compound	symmetry	system	theory	remark	κ_L along a in a single 100 nm grain [W/mK]	b-axis lattice thermal conductivity of a single 100 nm grain [W/mK]	c-axis lattice thermal conductivity of a single 100 nm grain [W/mK]
trigonal ordered Cd0.2Zn0.8S	P3m1	calculated at 300 K	r2SCAN	-	6.5	6.5	2.1
orthorhombic Ba3Li4As4	Immm	calculated at 300 K	r2SCAN	-	1.5	1.1	0.82
monoclinic CrAgO2F2	P2_1/m	calculated at 300 K	r2SCAN+U	-	1.4	2.7	1.8
MnO2	P42/m	at 600 K	r2SCAN+U	-	4.5	4.5	26
rhombohedral GdRbO2	R-3m	calculated at 600 K	r2SCAN	-	3.3	3.3	1.5
ilmenite CdSnO3	R-3	at 300 K	r2SCAN	-	5.1	5.1	3.6
orthorhombic Er2SiO4Se	Pbcm	calculated at 300 K	r2SCAN	-	1.8	2.9	1.8
Sr2YFeO5	Cmc21	at 600 K	r2SCAN+U	-	2.6	1.6	1.2
Ag2Mn3S6	C2/m	at 300 K	r2SCAN	metallic, and in good metals electrons carry most of the heat; the lattice part leaves out scattering by electrons, so may be too high	0.99	1.5	0.77
orthorhombic hafnia	Pbca	calculated at 600 K	r2SCAN	-	4.9	4.5	3.6
tetragonal Ga2BiSe4	P4/nnc	calculated at 600 K	r2SCAN+rVV10	-	0.79	0.79	1.7
orthorhombic BeCd3O4	Pmn2_1	calculated at 600 K	r2SCAN	-	1.9	1.5	2.3